Computed values

[HSE06] monoclinic hafnium oxide in P21/c, complex formed by O-site N and Hf-site Nb (remark: N_O–Nb_Hf(+6) may not be converged; the host may rearrange around N_O(+6); N_O(+6) may not be converged): binding energy (positive if they attract) (Fermi level at the host's own trapped hole's level) = -0.98 eV
[PBE0] cubic scandium oxide, complex formed by O-site N and Sc-site Zr: binding energy (positive if they attract) (N_O(+2) + Zr_Sc(+1) → N_O–Zr_Sc(+3)) = -0.66 eV, binding energy (positive if they attract) (N_O(+1) + Zr_Sc(+1) → N_O–Zr_Sc(+2)) = -0.21 eV, binding energy (positive if they attract) (N_O(0) + Zr_Sc(+1) → N_O–Zr_Sc(+1)) = 0.08 eV, binding energy (positive if they attract) (N_O(-1) + Zr_Sc(+1) → N_O–Zr_Sc(0)) = 0.64 eV, binding energy (positive if they attract) (N_O(-1) + Zr_Sc(-1) → N_O–Zr_Sc(-2)) = 0.10 eV
[HSE06] magnesium oxide (MgO), complex formed by Mg-site B and Mg-site Li (remark: some electrons of B_Mg(-2) may be the host's own): binding energy (positive if they attract) (Fermi level at the conduction band's bottom) = -0.02 eV
[PBE0] HZO (HfZrO4) in Pc, complex formed by Hf-site Sc and Hf-site Ti, ordered arrangement of the alloy atoms: binding energy (positive if they attract) (Sc_Hf(0) + Ti_Hf(0) → Sc_Hf–Ti_Hf(0)) = 0.14 eV, binding energy (positive if they attract) (Sc_Hf(-1) + Ti_Hf(0) → Sc_Hf–Ti_Hf(-1)) = 0.08 eV, binding energy (positive if they attract) (Sc_Hf(-1) + Ti_Hf(-1) → Sc_Hf–Ti_Hf(-2)) = -0.12 eV, binding energy (positive if they attract) (Sc_Hf(-1) + Ti_Hf(-2) → Sc_Hf–Ti_Hf(-3)) = -0.26 eV
[PBE0] α-quartz germanium dioxide, complex formed by Ge-site P and the Ge vacancy (remark: the host may rearrange around P_Ge–v_Ge(0); P_Ge–v_Ge can rearrange into a lower defect; v_Ge can rearrange into a lower defect): binding energy (positive if they attract) (P_Ge(+1) + v_Ge(-1) → P_Ge–v_Ge(0)) = 2.04 eV
[HSE06] α-quartz silica in P3221, complex formed by Si-site Mg and an interstitial H atom (remark: Mg_Si–H_i(-3) is lower with its parts further apart; the host may rearrange around Mg_Si–H_i(-3); Mg_Si–H_i(-3) may not be converged): binding energy (positive if they attract) (Fermi level at the conduction band's bottom) = -1.38 eV
[HSE06] bixbyite indium oxide, complex formed by In-site Al and In-site Mg: binding energy (positive if they attract) (Fermi level at mid-gap) = -0.05 eV, binding energy (positive if they attract) (Fermi level at the conduction band's bottom) = -0.05 eV, binding energy (positive if they attract) (between neutral defects) = 0.14 eV
[HSE06] gallium nitride (GaN), complex formed by N-site F and Ga-site In: binding energy (positive if they attract) (Fermi level at the valence band's top) = 0.10 eV, binding energy (positive if they attract) (Fermi level at mid-gap) = 0.10 eV, binding energy (positive if they attract) (Fermi level at the conduction band's bottom) = 0.76 eV, binding energy (positive if they attract) (between neutral defects) = 0.76 eV
[r²SCAN] gallium phosphide (GaP), complex formed by P-site Te and Ga-site Zn: binding energy (positive if they attract) (Te_P(+1) + Zn_Ga(-1) → Te_P–Zn_Ga(0)) = 0.53 eV
[HSE06] β-Ga2O3 in C2/m, Si on Ga's site next to Zn on Ga's site: binding energy (positive if they attract) (Fermi level at the host's own trapped hole's level) = -0.14 eV, binding energy (positive if they attract) (Fermi level at mid-gap) = 0.55 eV, binding energy (positive if they attract) (Fermi level at the conduction band's bottom) = 0.55 eV, binding energy (positive if they attract) (between neutral defects) = 3.75 eV
[HSE06] silicon (Si), complex formed by substitutional Ga and substitutional Se: binding energy (positive if they attract) (Ga_Si(-1) + Se_Si(+2) → Ga_Si–Se_Si(+1)) = 1.43 eV, binding energy (positive if they attract) (Ga_Si(-1) + Se_Si(+1) → Ga_Si–Se_Si(0)) = 1.01 eV
[r²SCAN] IGZO (InGaZnO4) in P2/m, complex formed by Zn-site Al and Zn-site Al, ordered arrangement of the alloy atoms: binding energy (positive if they attract) (Al_Zn(+1) + Al_Zn(+1) → Al_Zn–Al_Zn(+2)) = -0.43 eV